Calculated properties

DFT-HSE06 run on VCuZn6 (space group P4/mmm) finished: softest optical mode frequency at q = 0 (negative if unstable) = 93.62 cm-1
MACE-MPA-0 (machine-learned potential) run on Ba2Cu3S5 (space group Cmmm, #65) finished: softest optical mode frequency at q = 0 (negative if unstable) = 17.88 cm-1